{"formula": "FeRhPtAu5", "sg": "Pmm2", "xc": "r2SCAN meta-GGA", "DOS within ~0.2 eV of E_F [states/eV per atom]": 0.480, "near-E_F spin polarization [%]": -32.84, "polycrystalline shear modulus in the Voigt-Reuss-Hill approximation [GPa]": 36.08, "Hill Young's modulus E_H [GPa]": 101.2, "largest atomic spin magnetic moment [μ_B]": 3.499, "Poisson's ratio (Hill)": 0.402}
{"formula": "SnCdTeSe", "sg": "P4/mmm", "xc": "MS-B86bl", "DOS within ~0.2 eV of E_F [states/eV per atom]": 0.173, "mean Fermi velocity ⟨v_F⟩ [10⁵ m/s]": 7.744}